A15 triniobium tin (Pm3̄n) was studied in PBEsol, where its density of states at the Fermi energy equals 1.61 per eV per atom.
MgSr₂ (I4/mmm) was studied in anisotropic Eliashberg theory in PBEsol, where its T_c obtained by solving the anisotropic Eliashberg equations equals 0.0 K.
Within r2SCAN, CaMg2Rh (Cmcm) is found to have a density ρ of 3.58 g/cm^3, an energy relative to competing phases of 15 meV per atom, an E_coh of 3.11 eV/atom and a density of states at the Fermi energy of 0.42 per eV per atom.
KInCl3 (R-3) was studied in r2SCAN+rVV10, where its volume equals 31 Å3/atom.
PtBa₂H₂O₂ (I4/mmm) was studied in r2SCAN, where its ΔH_f equals -1.6 eV/atom.
Within PBEsol, ZnAu₃Ba₂ (P6̄m2) is found to have an electron-phonon resistivity at room temperature along the direction of highest conductivity of 40.15 micro-ohm cm, a ratio of the largest to the smallest principal resistivity of 1.90, a phonon contribution to the electrical resistivity at 77 K (Ziman formula) of 10.86 micro-ohm cm, a temperature coefficient of resistivity (TCR) due to electron-phonon scattering at room temperature of 0.34 % per K, an electron momentum relaxation time at room temperature (Drude model) of 7.3 fs and a Drude plasma frequency ω_p from PBEsol of 3.74 eV.
Within r2SCAN+rVV10, CaSn3As4 (R-3m) is found to have a total magnetic moment per atom of 0.0 Bohr magnetons per atom.
NbMg₂N₃ (P1̄) was studied in r2SCAN, where its energy relative to competing phases equals 16 meV per atom.
InCa₂S₂Cl₃ (C2/m) was studied in r2SCAN, where its density ρ equals 2.63 g/cm^3, its energy relative to competing phases equals 50 meV per atom and its E_coh equals 4.08 eV/atom.
Ti₂Na₂As₂O (I4/mmm) was studied in r2SCAN+rVV10, where its density ρ equals 4.11 g/cm^3, its energy relative to competing phases equals -31 meV per atom and its E_coh equals 4.46 eV/atom.
In experiments on Be2C (Fm-3m), the linear thermal expansion coefficient is 10.5 10⁻⁶/K (293 to 973 K, mean). beryllium carbide (Be₂C) (Fm3̄m) was studied in a learned potential, quasi-harmonic to first order, on a structure that the potential relaxed and DFT didn't, where its axial thermal expansivity (1/c)(dc/dT) at room temperature from an ML potential equals 6.9 ppm/K.
SrS₇O₂₂ (P1) was studied in HSE06, where its theoretical band gap E_g equals 7.0 eV.